rhombohedral Sr2AsBr in R-3m, +2.4% biaxial strain in the (0001) plane by mBEEF => ΔE vs. the undeformed cell 7.308 meV atom⁻¹, half-trace of the in-plane stress tensor (compression negative) 1.531 GPa